First-principles data

With optB88-vdW, we obtain for Ru9Pt (space group P-6m2) (at 1.5 GPa) a calculated band gap of 0.00 eV. With PBEsol, we obtain for Ti2Fe4SnC (space group #123) (under an applied pressure of 2.5 GPa) a density of states at the Fermi level of 0.196 states/eV per atom. Calculations on CsCl-type CuPd ((001)-plane biaxial strain: +2%) with r²SCAN yield a mean Fermi velocity of 4.124 10⁵ m/s, an energy relative to the unstrained cell of 3.192 meV/atom and a mean in-plane stress, positive in tension of 1.916 GPa. Calculations on spinel ZnCr2S4 (space group Fd-3m) (-0.5% uniaxial strain along [001]) with PBE yield a lowest optical phonon at the zone centre (negative if imaginary) of 122.7 cm⁻¹. With HSE06, we obtain for a 2D sheet of SrSnF2I2 (remark: doubtful: the step to a band edge, which was taken from another method's bands, may not hold here) an ionization potential of 6.75 eV. With MACE-MPA-0 (machine-learned potential), we obtain for Hf2GeSiO8 (space group I-4) a formation energy of -3.03 eV per atom. Calculations on ThTc2Si2 (space group I4/mmm) with SevenNet-l3i5 (machine-learned potential) yield a lowest optical phonon at the zone centre (negative if imaginary) of 56.84 cm⁻¹. Calculations on cubic BaF2 (space group Fm-3m) (-3% biaxial strain in the (110) plane, other dimensions held) with PBE (remark: doubtful) yield an energy relative to the unstrained cell of 17.27 meV/atom.